ωB97M-V/SMD//B3LYP-D4 predicts that the transition state in the aqueous oxidation of the Si-As bond of SiH2(OH)-AsH2 (a cluster model of arsenic-doped silicon) by ClO⁻ (3 further explicit waters, etchant at 1 mol/L, one-step oxidation; at this point: Si-O forms, As-O forms, Si-As breaks and O-Cl breaks) has a Wiberg index of the scissile Si–As bond to the leaving group of 0.94, an intrinsic atomic orbital partial charge on the central silicon atom of 0.97 e, a partial charge on the leaving arsenic from intrinsic atomic orbital analysis of -0.12 e and a Wiberg bond order (WBO) of the forming silicon–oxygen bond of 0.18.